formula & case & theory & remark & length of the Si–Cl bond formed in the reaction, in the product geometry [Å] \\
\hline
Si(111):H with one H per top Si & etch step Cl(g) → Cl (on the site's own Si), with the surface's Si-Si (the named bond) parted (the first reaction of Cl• near the Si-Si back bond of (*Si)2SiCl2; once the site has reacted with 1 HCl), 1.15 nm² cell & r²SCAN+rVV10 & the path was followed in a higher electronic state & 2.07 \\